Within HSE06, Cu2SiTe3 [Cc] is found to have a calculated direct gap Eg^dir of 0.95 eV and a calculated band gap in the presence of spin-orbit coupling of 0.67 eV.
delafossite AgGaO2 [R-3m] was studied in HSE06, where its calculated direct gap Eg^dir equals 3.42 eV. In the lab, AgGaO2 (β, Pna21) shows a band gap of 2.1 eV.
Within r2SCAN, CaCuO2 [P4/mmm] is found to have a calculated direct gap Eg^dir of 1.02 eV.
Rb2HgGeTe4 [I-42m] was studied in HSE06, where its calculated direct gap Eg^dir equals 1.33 eV and its calculated band gap in the presence of spin-orbit coupling equals 0.81 eV.
Within HSE06, RhSbTe [P2_13] is found to have a calculated direct gap Eg^dir of 1.00 eV.
NaCa2GeO4F [P1] was studied in HSE06, where its calculated direct gap Eg^dir equals 5.35 eV, its mass density equals 3.39 g/cm^3 and its signed distance to the hull of all other phases (positive above) equals 20 meV atom⁻¹.
Within HSE06, PbLa2Se4 [I-42d] is found to have a calculated direct gap Eg^dir of 2.53 eV. When PbLa2Se4 (I-43d) is measured, the band gap is 1.26 eV (p-type).
Within r²SCANh, Sc2GeSe4 [Fd-3m] is found to have a calculated direct gap Eg^dir of 1.42 eV, a mass density of 4.40 g/cm^3 and a signed distance to the hull of all other phases (positive above) of 92 meV atom⁻¹.
ordered Sb2Se2.625S0.375 [P-1] was studied in HSE06, where its calculated direct gap Eg^dir equals 1.53 eV.
Within HSE06, InNb3O9 [P2_1] is found to have a calculated direct gap Eg^dir of 4.38 eV and a calculated band gap in the presence of spin-orbit coupling of 4.25 eV.
Within HSE06, CaIn2F8 [C2/m] is found to have a calculated direct gap Eg^dir of 6.96 eV.
LiCaAlF6 [P-31c] was studied in PBE0, where its calculated direct gap Eg^dir equals 10.93 eV, its mass density equals 2.96 g/cm^3 and its signed distance to the hull of all other phases (positive above) equals -21 meV atom⁻¹. Experimentally, it has an optical gap of 10.7 eV (optical absorption edge) and a density of 2.99 g/cm³ (trigonal, 300 K).